Computed values

## tantalum(III) nitride in P-62m, migration of the fluorine interstitial, on the way F takes a site of N and pushes that atom out, in the fastest direction, along [001]
r2SCAN+rVV10 + harmonic transition-state theory on rescaled r2SCAN geometries and vibrations results
remark: not checked against measurements; a lower path may have been missed
log₁₀[D(100 °C)/(m² s⁻¹)]: -67.8
log₁₀[D(400 °C)/(m² s⁻¹)]: -40.2
log₁₀[D(800 °C)/(m² s⁻¹)]: -27.4
activation energy for diffusion from the Arrhenius slope at 400 °C: 4.59 eV
log₁₀ of the diffusivity prefactor in m²/s at 400 °C: -5.8

## copper dialuminide in I4/mcm, migration of the nitrogen interstitial, in the fastest direction, along [001]
r2SCAN+rVV10 + harmonic transition-state theory on rescaled r2SCAN geometries and vibrations results
remark: not checked against measurements
log₁₀[D(100 °C)/(m² s⁻¹)]: -29.6
log₁₀[D(400 °C)/(m² s⁻¹)]: -19.0
log₁₀[D(800 °C)/(m² s⁻¹)]: -14.0
activation energy for diffusion from the Arrhenius slope at 400 °C: 1.77 eV
log₁₀ of the diffusivity prefactor in m²/s at 400 °C: -5.7